Simulation summary

Q: What does rev-vdW-DF2 give for the band of the O-H stretch of hydrogen-bonded OH bonded to Si (one mode per cell) at the reacting site after the step O-SiMe3* + HfCl4 → O-HfCl3* + SiMe3Cl (earlier: SiMe3(NMe2) binds at O-H and loses NMe2 as HNMe2) on OH-terminated α-cristobalite SiO2(101) with 4.9 single Si-OH groups per nm² (1.6 nm² per periodic cell) (remark: such values missed their lab check in r2SCAN+rVV10; the product may have lower forms)?
A: The harmonic wavenumber is 3488 1/cm.